DFT results

crystal & symmetry & system & functional & remark & result \\
\hline
Ba4RhAg2 & C2/m & - & r²SCAN & - & universal anisotropy index 0.67 \\
Cs2IrCl6 & Fm-3m & - & r2SCAN+rVV10 & - & sizes of spin moments (with spin-orbit coupling, Ir) 0.14 μB; net spin moment (with spin-orbit coupling) 0.25 μB per formula unit \\
rhombohedral BaIr$_{6}$Al$_{12}$ & R$\bar{3}$m, No. 166 & - & r²SCAN & - & quadrupole coupling size (Ir) 182 MHz; highest NQR line (Ir) 97.8 MHz \\
triclinic zinc molybdate & - & at 300 K & r²SCAN & - & frequency below which heat is carried (90%) 180 cm-1 \\
P$\bar{3}$m1 PtS$_{2}$ (0001)/P6$_{3}$mc InN (0001)A & - & - & r2SCAN+rVV10 & - & interface dipole 0.58 eV \\
monoclinic LaScMn$_{2}$Si$_{2}$C & Cm, No. 8 & - & r2SCAN + spin-orbit coupling & - & orbital moments (spins along [0.62 0 1], Sc) 0.003 μB; orbital moments (spins along b, Sc) 0.000 μB \\
tetragonal LaCeCu$_{2}$O$_{2}$S$_{2}$ & P4mm, No. 99 & - & r²SCAN & - & quadrupole coupling size (Cu) 4.32 MHz; highest NQR line (Cu) 2.28 MHz; field gradient Vzz (O) 0.96 ×10²¹ V/m²; field gradient's asymmetry (O) 0.23; quadrupole coupling size (O) 0.596 MHz; highest NQR line (O) 0.177 MHz \\
monoclinic lithium metaarsenate & C2/c, No. 15 & at 300 K & r²SCAN & - & median speed (heat carriers along the worst direction) 2.0 km/s; median lifetime (heat carriers along the worst direction) 4.2 ps \\
tetragonal SrLaAu$_{2}$ & P4/mmm, No. 123 & - & r²SCAN & - & field gradient Vzz (Au) -5.47 ×10²¹ V/m²; field gradient's asymmetry (Au) 0.35 \\
rutile tin dioxide & - & F$_{O}$ & DD-RSH-CAM & further charges may be stable & transition level above valence band (+1/0) 4.12 eV \\
monoclinic K$_{2}$CeBiTe$_{4}$ & P2/m, No. 10 & - & r2SCAN+rVV10 & - & volume 37.1 Å³ per atom \\
tetragonal FeIrAl$_{2}$ & P4/mmm, No. 123 & - & r²SCAN & - & Curie Weiss temperature -269 K \\
monoclinic C$_{15}$H$_{12}$Br$_{2}$N$_{2}$O$_{3}$ & Cc, No. 9 & F$_{O}$, site 4a at 0.22 0.09 0.71, in equilibrium with the phases into which the crystal would decompose & r2SCAN+rVV10 with HSE06 band edges & - & formation energy with Fermi level at valence band top (charge +1) -0.05 eV \\
tetragonal NbCrPt$_{2}$ & P4/mmm, No. 123 & - & r²SCAN & - & field gradient Vzz (Pt) -3.01 ×10²¹ V/m²; field gradient's asymmetry (Pt) 0.34 \\
NaCdAs & Pnma & Mn on Cd's site, in the growth that favours it most & r2SCAN with HSE06 band edges & - & formation energy with Fermi level at valence band top (charge +2) 0.97 eV; formation energy with Fermi level at valence band top (charge 0) 0.34 eV \\
tetragonal iron monoboride & I4$_{1}$/amd, No. 141 & - & r2SCAN + spin-orbit coupling & - & orbital moments (spins along c, Fe) 0.027 μB; orbital moments (spins along c, B) -0.003 μB; orbital moments (spins along a, Fe) 0.033 μB; orbital moments (spins along a, B) -0.002 μB \\